Computed values

Mo (#229), gallium replacing molybdenum at the pure edge (1/2)⟨111⟩ dislocation, Burgers vector 1/2⟨111⟩, line along ⟨112⟩, glide plane (110), one defect per 7.7 Å of line by RPBE on PBEsol geometries (remark: the same calculation in r2SCAN missed its lab check in other metals) -> dislocation binding energy Eb (Eb > 0 means attraction) 0.67 eV
SiC (#186), H interstitial at an a-type TED, 4H polytype, Burgers vector 1/3⟨11-20⟩, line along [0001], glide plane (1-100), lowest core structure found, one defect per 10.1 Å of line by DFT (r2SCAN) (remark: this method missed its lab check in Si; may not be converged with the cell's size; a better reconstructed core would probably bind less) -> Eb to the dislocation (Eb > 0 attractive), EF − E_VBM = 0.69 eV 3.29 eV, Eb to the dislocation (Eb > 0 attractive), EF − E_VBM = 1.38 eV 4.02 eV
Cu (#225), P solute substituting for Cu at the 60° dislocation with Burgers vector 1/2⟨110⟩, Burgers vector 1/2⟨110⟩, line along ⟨110⟩, glide plane (111), one defect per 7.6 Å of line by RPBE on PBEsol geometries (remark: the same calculation in r2SCAN missed its lab check) -> dislocation binding energy Eb (Eb > 0 means attraction) 0.25 eV
Si (#227), substitutional Mg on the Si site at the 30° Shockley partial dislocation, Burgers vector 1/6⟨112⟩, line along ⟨110⟩, glide plane (111), core structure: glide set, with its core atoms paired along the line, one defect per 15.4 Å of line by HSE06 on r²SCAN geometries (remark: the same calculation in r2SCAN missed its lab check) -> Eb to the dislocation (Eb > 0 attractive), EF − E_VBM = 0.16 eV 1.08 eV, Eb to the dislocation (Eb > 0 attractive), EF − E_VBM = 1.11 eV 0.77 eV
GaAs (#216), substitutional Si on the Ga site at the As-core 30° Shockley partial, Burgers vector 1/6⟨112⟩, line along ⟨110⟩, glide plane (111), core structure: glide set, with its core atoms paired along the line, one defect per 16.0 Å of line by HSE06 on r²SCAN geometries (remark: the same calculation in r2SCAN missed its lab check in Si; includes the potential of a charged line, which depends on the cell) -> Eb to the dislocation (Eb > 0 attractive), EF − E_VBM = 0.12 eV 0.08 eV, Eb to the dislocation (Eb > 0 attractive), EF − E_VBM = 0.93 eV 0.57 eV
AlN (#186), V_Al at the c-screw threading dislocation along [0001], Burgers vector [0001], line along [0001], lowest core structure found, one defect per 10.0 Å of line by DFT (r2SCAN) (remark: this method missed its lab check in Si; the core shifts or is rebuilt, so it depends on the defects' spacing) -> binding energy to the dislocation (positive = attractive) for a mid-gap Fermi level, charge state +1 at the core and -2 in the bulk 5.78 eV, Eb to the dislocation (q = +1, Eb > 0 attractive) 9.38 eV, Eb to the dislocation (q = 0, Eb > 0 attractive) 7.04 eV, Eb to the dislocation (q = -1, Eb > 0 attractive) 6.58 eV, Eb to the dislocation (q = -2, Eb > 0 attractive) 4.75 eV, Eb to the dislocation (q = -3, Eb > 0 attractive) 3.95 eV
W (Im-3m), Ga on W's site at the 1/2⟨111⟩ edge dislocation, Burgers vector 1/2⟨111⟩, line along ⟨112⟩, glide plane (110), one defect per 7.7 Å of line by DFT-PBEsol (remark: the same calculation in r2SCAN missed its lab check) -> dislocation binding energy Eb (Eb > 0 means attraction) 1.03 eV
Ge (#227), substitutional Sn on the Ge site at the 90° Shockley partial dislocation, Burgers vector 1/6⟨112⟩, line along ⟨110⟩, glide plane (111), core structure: glide set, with the single-period reconstruction, one defect per 16.1 Å of line by HSE06 on r²SCAN geometries (remark: the same calculation in r2SCAN missed its lab check in Si; an electronic state is unsure) -> Eb to the dislocation (q = 0, Eb > 0 attractive) 0.35 eV
Ru (#194), Co substituting for Ru at the basal ⟨a⟩ edge dislocation, Burgers vector 1/3⟨11-20⟩, line along ⟨1-100⟩, glide plane (0001), one defect per 9.3 Å of line by r²SCAN on PBEsol geometries (remark: this method missed its lab check in other metals) -> dislocation binding energy Eb (Eb > 0 means attraction) 0.77 eV
InP (#216), substitutional Si on the In site at the P-core 30° Shockley partial, Burgers vector 1/6⟨112⟩, line along ⟨110⟩, glide plane (111), core structure: glide set, with its core atoms paired along the line, one defect per 16.7 Å of line by HSE06 on r²SCAN geometries (remark: the same calculation in r2SCAN missed its lab check in Si; includes the potential of a charged line, which depends on the cell) -> Eb to the dislocation (q = +1, Eb > 0 attractive) 0.24 eV
GaN (#186), Ga monovacancy at a mixed-type threading dislocation (b = a + c), Burgers vector 1/3⟨11-23⟩, line along [0001], glide plane (1-100), lowest core structure found, one defect per 10.4 Å of line by HSE06 on r²SCAN geometries (remark: the same calculation in r2SCAN missed its lab check in Si; the core shifts or is rebuilt, so it depends on the defects' spacing; may not be converged with the cell's size; a neighbour fills the vacancy at the core or in the bulk) -> binding energy to the dislocation (positive = attractive) for a mid-gap Fermi level, charge state +1 at the core and -1 in the bulk 5.89 eV, Eb to the dislocation (q = +1, Eb > 0 attractive) 6.92 eV, Eb to the dislocation (q = -1, Eb > 0 attractive) 5.48 eV, Eb to the dislocation (q = -3, Eb > 0 attractive) 3.71 eV
Rh (#225), N interstitial at the 1/2⟨110⟩ edge dislocation, Burgers vector 1/2⟨110⟩, line along ⟨112⟩, glide plane (111), one defect per 9.3 Å of line by r²SCAN on PBEsol geometries (remark: this method missed its lab check in other metals) -> dislocation binding energy Eb (Eb > 0 means attraction) 1.26 eV